Calculated properties

* gas-phase ligand-exchange reaction Ti(CH₃)Br₃ + Al(CH₃)₃ → Ti(CH₃)₂Br₂ + Al(CH₃)₂Br: ωB97M-V//ωB97X-D3(BJ) (remark: not checked against measurements) reaction enthalpy at 298 K -2.4 kJ/mol, Gibbs energy of reaction at 100 °C and 1 bar -9.2 kJ/mol, Gibbs energy of reaction at 200 °C and 1 bar -11.6 kJ/mol, Gibbs energy of reaction at 300 °C and 1 bar -14.1 kJ/mol, Gibbs energy of reaction at 400 °C and 1 bar -16.8 kJ/mol
* gas-phase abstraction Ir(CH3NC(CH3)NCH3)(CO)₂ + NH₂ → Ir(CH₃NC(CH₂)NCH₃)(CO)₂ + NH₃, Me-amd: N,N'-dimethylacetamidinate: PW6B95-D3(BJ)//ωB97X-D3(BJ) (remark: the same calculation in ωB97M-V missed its lab check on transition metals' reaction enthalpies) reaction enthalpy at 298 K -50.5 kJ/mol
* the gas-phase protolysis SiF4 + H2O2 → SiF3OOH + HF: CCSD(T)//ωB97X-D3(BJ) reaction enthalpy at 298 K 52.1 kJ/mol
* gas-phase exchange reaction between SiH₂(CH₃)N(CH₃)₂ and BH₃ to form SiH₃N(CH₃)₂ + BH₂CH₃: CCSD(T)//ωB97X-D3(BJ) (remark: not checked against measurements) reaction enthalpy at 298 K -6.5 kJ/mol